Calculated properties

At the r²SCAN level, hexagonal Li2O2 in P63/mmc shows a ρ of 2.39 g/cm³, a signed distance to the hull of all other phases (positive above) of -34 meV per atom and a cohesive energy Ec of 3.74 eV/atom. Experiment gives it a density of 2.31 g/cm³ (hexagonal, 298 K).